Calculations on Nb-doped InGaZnO₄ (R3m, 11.1% of Zn sites substituted, 1.4×10²¹ cm⁻³) (Ga/Zn layer-ordered crystal, periodic neutral dopants, pristine r2SCAN cell, no SOC) with LAK on r2SCAN geometries (remark: the same calculation in HSE06 missed its lab check) yield a calculated band gap change of the undoped host at the same electron concentration in a jellium background of 0.017 eV, an absorption-edge blueshift for the pristine host with as many added electrons and a uniform compensating background of 1.343 eV, a Drude effective mass of the pure host with as many conduction electrons on a homogeneous positive background of 0.465 m₀ and a bare free-carrier plasmon energy of the impurity-free host with the same number of added electrons in jellium of 2.01 eV.
Calculations on In₂O₃:H (Ia-3, [H] = 9.5×10²⁰ cm⁻³, 2.08% of O sites) (periodic dopants in the neutral charge state, lattice vectors of the r2SCAN-relaxed undoped host, spin-orbit effects omitted) with LAK on r2SCAN geometries (remark: the same calculation in HSE06 missed its lab check) yield a calculated band gap change of the undoped host at the same electron concentration in a jellium background of -0.006 eV, an absorption-edge blueshift for the pristine host with as many added electrons and a uniform compensating background of 1.180 eV, a Drude effective mass of the pure host with as many conduction electrons on a homogeneous positive background of 0.392 m₀ and a bare free-carrier plasmon energy of the impurity-free host with the same number of added electrons in jellium of 1.83 eV.
With TASK on r2SCAN geometries, we obtain for InGaZnO4 (R3m) with Ta on 11.1% of the Ga sites (1.4×10²¹ cm⁻³) (crystal with Ga and Zn in separate layers, periodic array of neutral dopants, at the undoped r2SCAN lattice, no spin-orbit coupling) (remark: the same calculation in HSE06 missed its lab check) a calculated band gap change of the undoped host at the same electron concentration in a jellium background of -0.064 eV, an absorption-edge blueshift for the pristine host with as many added electrons and a uniform compensating background of 1.755 eV, a Drude effective mass of the pure host with as many conduction electrons on a homogeneous positive background of 0.624 m₀ and a bare free-carrier plasmon energy of the impurity-free host with the same number of added electrons in jellium of 2.45 eV.
With HSE06 on r2SCAN geometries, we obtain for ZnO (P63mc) at a doping level of 1.2×10²¹ cm⁻³ (2.78% substitution of Zn by Zr) (periodic dopants in the neutral charge state, lattice vectors of the r2SCAN-relaxed undoped host, spin-orbit effects omitted) (remark: this method missed its lab check) a calculated band gap change of the undoped host at the same electron concentration in a jellium background of -0.243 eV, an absorption-edge blueshift for the pristine host with as many added electrons and a uniform compensating background of 1.733 eV, a Drude effective mass of the pure host with as many conduction electrons on a homogeneous positive background of 0.514 m₀ and a bare free-carrier plasmon energy of the impurity-free host with the same number of added electrons in jellium of 2.51 eV.
With TASK on r2SCAN+rVV10 geometries, we obtain for 2H-WS₂:Ta (P63/mmc, [Ta] = 3.7×10²⁰ cm⁻³, 2% of W sites) (periodically doped bulk layered solid, neutral dopants, cell held at the pristine r2SCAN+rVV10 size and shape, no spin-orbit interaction) (remark: the same calculation in HSE06 missed its lab check) a calculated band gap change of the undoped host at the same hole concentration in a jellium background of 0.003 eV, a m*_opt (undoped host + jellium, same hole concentration) of 0.686 m₀ and an unscreened plasma energy of the undoped host at the same hole concentration with a jellium background of 0.859 eV.
Calculations on 2H-MoSe₂:Cl (P63/mmc, [Cl] = 6.7×10²⁰ cm⁻³, 2.08% of Se sites) (periodically doped bulk layered solid, neutral dopants, cell held at the pristine r2SCAN+rVV10 size and shape, no spin-orbit interaction) with r2SCAN on r2SCAN+rVV10 geometries (remark: the same calculation in HSE06 missed its lab check) yield a calculated band gap change of the undoped host at the same electron concentration in a jellium background of -0.002 eV.
Calculations on Ge:Tl (Fd-3m, [Tl] = 3.4×10²⁰ cm⁻³, 0.781% of Ge sites) (periodic charge-neutral doping, pristine r2SCAN lattice constants, SOC not included, using the L-valley conduction band edge) with TASK on r2SCAN geometries (remark: the same calculation in HSE06 missed its lab check; the band edge that is followed isn't the host's outermost in this method) yield a calculated band gap change of the undoped host at the same hole concentration in a jellium background of 0.004 eV.
With HSE06 on r2SCAN geometries, we obtain for Ge-substituted InAs (F-43m, 3.12% Ge occupancy on the As site, 5.6×10²⁰ cm⁻³) (periodically repeated neutral impurity, at the pure host's r2SCAN+rVV10 lattice constants, SOC not included) (remark: this method missed its lab check) a calculated band gap change of the undoped host at the same hole concentration in a jellium background of -0.008 eV, an absorption-edge upshift ΔE (undoped host + jellium, same hole concentration p) of 0.382 eV, a m*_opt (undoped host + jellium, same hole concentration) of 0.449 m₀ and an unscreened plasma energy of the undoped host at the same hole concentration with a jellium background of 1.31 eV.